Within r²SCAN, C in an interstitial position in Pt (space group No. 225) (most stable site, C next to 4 Pt) (remark: run without spin, though r2SCAN would give the crystal moments) is found to have a shortest C-Pt distance of 1.91 Å and a distance of C from the nearest ideal Pt site of 1.71 Å.